Simulation summary

crystal	symmetry	case	theory	remark	result
CuTi₄Zn	P4/mmm	-	DFT (LDA)	-	density of states N(E) averaged over approximately E_F ± 0.2 eV 0.924 states/eV per atom
Co₃CuTi₂	R3̄m	-	DFT (PBEsol)	-	density of states N(E) averaged over approximately E_F ± 0.2 eV 1.415 states/eV per atom; spin polarization near the Fermi level -31.41 %; arithmetic mean of the Voigt and Reuss shear moduli 91.40 GPa; VRH-averaged elastic modulus E 236.8 GPa; single-crystal elastic constant C11 344.1 GPa; single-crystal elastic constant C12 147.7 GPa
SrPt3Al2	P6/mmm	-	rev-vdW-DF2	-	density of states N(E) averaged over approximately E_F ± 0.2 eV 0.272 states/eV per atom
Ge₂Pd₂Y	I4/mmm	-	TPSS	-	density of states N(E) averaged over approximately E_F ± 0.2 eV 0.512 states/eV per atom
C₂Ta₂Ti	Immm	-	DFT (r2SCAN)	-	density of states N(E) averaged over approximately E_F ± 0.2 eV 0.431 states/eV per atom
CoSn₂	I4/mcm	-	AM05	-	density of states N(E) averaged over approximately E_F ± 0.2 eV 0.509 states/eV per atom
NiScYZn	F4̄3m	-	DFT (PBEsol)	-	density of states N(E) averaged over approximately E_F ± 0.2 eV 0.638 states/eV per atom; ⟨v_F⟩ 4.009 10⁵ m/s; arithmetic mean of the Voigt and Reuss shear moduli 22.69 GPa; VRH-averaged elastic modulus E 62.71 GPa; single-crystal elastic constant C11 135.2 GPa; single-crystal elastic constant C12 65.06 GPa
Pb₂Ru	I4/mcm	-	OFR2	-	density of states N(E) averaged over approximately E_F ± 0.2 eV 0.854 states/eV per atom
La₃S₂Se	P3̄m1	at the lattice parameters of Y₃SeS₂	DFT (r2SCAN)	-	density of states N(E) averaged over approximately E_F ± 0.2 eV 0.467 states/eV per atom; polarization-averaged intraband plasma energy 5.692 eV; ab-plane unscreened plasma frequency 5.670 eV; intraband plasma energy for polarisation parallel to the c axis 5.734 eV; direction-averaged ρλ 12.15 10⁻¹⁶ Ω m²; ab-plane ρ × λ 12.07 10⁻¹⁶ Ω m²
FeSb₂	I4/mcm	-	DFT (PBEsol)	-	density of states N(E) averaged over approximately E_F ± 0.2 eV 0.925 states/eV per atom; spin polarization near the Fermi level -41.42 %; maximum site-projected spin moment 2.066 μB
BaCu₂Ge₂Sc	P3̄m1	at the lattice parameters of BaYCu₂Ge₂	HSE12+SOC	-	density of states N(E) averaged over approximately E_F ± 0.2 eV 0.319 states/eV per atom
Hg₄OTe₃	P3m1	-	vdW-DF2	-	density of states N(E) averaged over approximately E_F ± 0.2 eV 0.234 states/eV per atom
Zr4TiAg	P4/mmm	-	DFT (r2SCAN)	-	density of states N(E) averaged over approximately E_F ± 0.2 eV 1.147 states/eV per atom; polarization-averaged intraband plasma energy 3.549 eV; ab-plane unscreened plasma frequency 4.061 eV; intraband plasma energy for polarisation parallel to the c axis 2.188 eV; direction-averaged ρλ 12.64 10⁻¹⁶ Ω m²; ab-plane ρ × λ 9.613 10⁻¹⁶ Ω m²
GeLaPRh₂	I4mm	-	WC	-	density of states N(E) averaged over approximately E_F ± 0.2 eV 0.601 states/eV per atom
body-centered cubic Nb	-	-	DFT (r2SCAN)	-	density of states N(E) averaged over approximately E_F ± 0.2 eV 1.472 states/eV per atom; ⟨v_F⟩ 5.794 10⁵ m/s
AgO₄Sr₂	I4/mmm	-	DFT (PBEsol)	-	density of states N(E) averaged over approximately E_F ± 0.2 eV 0.115 states/eV per atom; arithmetic mean of the Voigt and Reuss shear moduli 58.57 GPa; VRH-averaged elastic modulus E 150.3 GPa; single-crystal elastic constant C11 222.7 GPa; single-crystal elastic constant C12 48.16 GPa; single-crystal elastic constant C13 63.76 GPa
Mo₂O₆TiV	R3	-	r2SCAN+D3(BJ)-ATM	doubtful	density of states N(E) averaged over approximately E_F ± 0.2 eV 0.216 states/eV per atom; spin polarization near the Fermi level -86.77 %; maximum site-projected spin moment 1.711 μB
Ag₂MgSc₃	P4/mmm	at the lattice parameters of MgSc₃Pd₂	r2SCAN+SOC	-	density of states N(E) averaged over approximately E_F ± 0.2 eV 0.821 states/eV per atom
InRhTe₂	R3̄m	-	MS1	-	density of states N(E) averaged over approximately E_F ± 0.2 eV 0.529 states/eV per atom; ⟨v_F⟩ 5.048 10⁵ m/s
CaP₂PdRh	I4̄m2	at the lattice parameters of CaPdNiP₂	DFT (LDA)	-	density of states N(E) averaged over approximately E_F ± 0.2 eV 0.464 states/eV per atom
AuRh₂Zr	P4/mmm	-	rev-vdW-DF2	-	density of states N(E) averaged over approximately E_F ± 0.2 eV 0.831 states/eV per atom; ⟨v_F⟩ 3.110 10⁵ m/s
GeTiV	P4/nmm	[001]–[110] shear strain: +1.2%	hybrid DFT (HSE06)	-	density of states N(E) averaged over approximately E_F ± 0.2 eV 0.431 states/eV per atom; strain energy 0.667 meV/atom; tangential stress 1.203 GPa
Ga₂La	P6/mmm	-	OFR2	-	density of states N(E) averaged over approximately E_F ± 0.2 eV 0.490 states/eV per atom; ⟨v_F⟩ 4.881 10⁵ m/s
Ga₄LaPt₃	P4/mmm	-	hybrid DFT (HSE06)	-	density of states N(E) averaged over approximately E_F ± 0.2 eV 0.465 states/eV per atom
Ni₂ScTi	P4/mmm	-	hybrid DFT (HSE06)	-	density of states N(E) averaged over approximately E_F ± 0.2 eV 0.640 states/eV per atom; ⟨v_F⟩ 4.493 10⁵ m/s
CaInLiSc	F4̄3m	-	LDA (VWN)	-	density of states N(E) averaged over approximately E_F ± 0.2 eV 0.753 states/eV per atom; ⟨v_F⟩ 2.908 10⁵ m/s
B2 FeSi	-	under 9 GPa	hybrid DFT (HSE06)	doubtful: the average over energy may be far from the value at the Fermi level itself, and can even change the other way	density of states N(E) averaged over approximately E_F ± 0.2 eV 0.050 states/eV per atom
NbIr	Cmmm	-	HSE12s	-	density of states N(E) averaged over approximately E_F ± 0.2 eV 0.576 states/eV per atom; ⟨v_F⟩ 4.602 10⁵ m/s
TiMoSe4	P-6m2	-	r2SCAN+rVV10	-	density of states N(E) averaged over approximately E_F ± 0.2 eV 0.229 states/eV per atom
Heusler ScPd2Sn	Fm-3m	+3% uniaxial strain along [001]	hybrid DFT (HSE06)	-	density of states N(E) averaged over approximately E_F ± 0.2 eV 0.364 states/eV per atom; ⟨v_F⟩ 6.394 10⁵ m/s
VTaSi	P4/nmm	-	SCAN	-	density of states N(E) averaged over approximately E_F ± 0.2 eV 0.696 states/eV per atom
PdSiTi	P6̄2m	-	hybrid DFT (HSE06)	-	density of states N(E) averaged over approximately E_F ± 0.2 eV 0.338 states/eV per atom